| compound | experimental value | functional | result |
|---|---|---|---|
| cubic CdF2 (111)/cubic Si (111) junction, lattice match 3 | the interface of Si with CdF2: conduction band offset 0.6 eV (Si's edge is the higher, film, across a thin CaF2 layer on Si(111), XPS) | r2SCAN+rVV10 with HSE06 band edges | Ev(CdF2) - Ev(Si) -4.25 eV; Ec(CdF2) - Ec(Si) -0.136 eV |
| P3221 SiO2(10-10) on C2/c Nb2O5(100) | - | r2SCAN+rVV10 with HSE06 band edges | Ev(SiO2) - Ev(Nb2O5) -1.07 eV; Ec(SiO2) - Ec(Nb2O5) 2.68 eV |